Simulation summary

At the HSE06 on r2SCAN geometries level, an O atom (bonded to 3 Ga; 2.67 Å from the defect) at an O vacancy holding one H (charge +1; as H on metal; the missing O was bonded to 3 Ga; nearest metals Ga at 2.0 Å, Ga at 2.0 Å, Ga at 2.2 Å, Ga at 3.1 Å and Ga at 3.3 Å) in amorphous Ga2O3 (remark: such values missed their lab check; a learned potential made the glass) shows a ¹⁷O QCC (C_Q) of 4.74 MHz.
According to r2SCAN, an O atom (bonded to 1 Ga and 2 Zn; 3.67 Å from the defect) at an O vacancy (charge +2; the missing O was bonded to 4 Zn; nearest metals Zn at 1.8 Å, Zn at 2.1 Å, Zn at 2.4 Å, Zn at 2.5 Å and Ga at 3.0 Å) in amorphous GaZnO_x (Ga/Zn = 1/1) (remark: such values missed their lab check; a learned potential made the glass) has a ¹⁷O QCC (C_Q) of 3.69 MHz and an asymmetry parameter of the nuclear quadrupole interaction of 0.30.
At the LAK on r2SCAN geometries level, an O atom (bonded to 1 In and 3 Zn; 3.67 Å from the defect) at an O vacancy (charge +2; the missing O was bonded to 2 Ga and 2 Zn; nearest metals Ga at 2.1 Å, Zn at 2.2 Å, Zn at 2.3 Å, Ga at 2.4 Å and In at 3.4 Å) in amorphous InGaZnO4 (cooled at 3 K/ps) (remark: such values missed their lab check; a learned potential made the glass) shows a ¹⁷O QCC (C_Q) of 1.02 MHz.
At the r2SCAN level, an O atom (bonded to 1 In and 2 Ga; 3.97 Å from the defect) at interstitial H (charge +1; as a hydroxyl; nearest metals Ga at 2.4 Å, Ga at 2.5 Å, Ga at 2.6 Å, In at 2.8 Å and Ga at 2.8 Å) in amorphous In-Ga oxide (In:Ga = 1:5) (remark: such values missed their lab check; a learned potential made the glass; the sign means little, as η is near 1) shows a ¹⁷O QCC (C_Q) of 4.39 MHz and an asymmetry parameter of the nuclear quadrupole interaction of 0.95.